{"compound": "Mg₅RuZn₆", "space_group": "Cmmm, no. 65", "method": "r2SCAN", "computed band gap [eV]": 0.00}
{"compound": "Tl₃Bi₃PaTe₈", "space_group": "R3̄m, no. 166", "method": "r2SCAN+rVV10", "computed band gap [eV]": 0.39}
{"compound": "Sc₂Ir₃Sn₂", "space_group": "R3m, no. 160", "method": "r2SCAN", "computed band gap [eV]": 0.00}
{"compound": "Sr₂PbZrO₆", "space_group": "P2₁/c, no. 14", "method": "HSE06", "computed band gap [eV]": 3.78}
{"compound": "K₆Ti₂O₇", "space_group": "P2₁/c, no. 14", "method": "r2SCAN", "computed band gap [eV]": 4.12}
{"compound": "Y₃Ag₃SnSe₈", "space_group": "R3̄m, no. 166", "method": "HSE06", "computed band gap [eV]": 0.42}
{"compound": "CsTl₂AgBr₄", "space_group": "Cmcm, no. 63", "method": "HSE06", "computed band gap [eV]": 3.30}
{"compound": "AgInGa₂Br₈", "space_group": "P3̄, no. 147", "method": "HSE06", "computed band gap [eV]": 3.79}
{"compound": "KPd₂F₅", "space_group": "Pnma, no. 62", "method": "HSE06", "computed band gap [eV]": 2.74}
{"compound": "NdRh3C", "space_group": "Pm-3m", "method": "r2SCAN", "remark": "4f levels left out", "computed band gap [eV]": 0.00}
{"compound": "V₄O₅F₇", "space_group": "P1, no. 1", "method": "HSE06", "computed band gap [eV]": 3.05}
{"compound": "Al₂V₄O₉", "space_group": "C2/c, no. 15", "method": "HSE06", "computed band gap [eV]": 2.33}
{"compound": "MgRhF₆", "space_group": "P312, no. 149", "method": "HSE06", "computed band gap [eV]": 2.24}
{"compound": "CsBeScSe₃", "space_group": "Cmcm, no. 63", "method": "HSE06", "computed band gap [eV]": 2.52}
{"compound": "Y₂Cu₄Zn₅", "space_group": "Immm, no. 71", "method": "r2SCAN", "computed band gap [eV]": 0.00}
{"compound": "NaGaThCl₆", "space_group": "P4₂nm, no. 102", "method": "HSE06", "computed band gap [eV]": 4.65}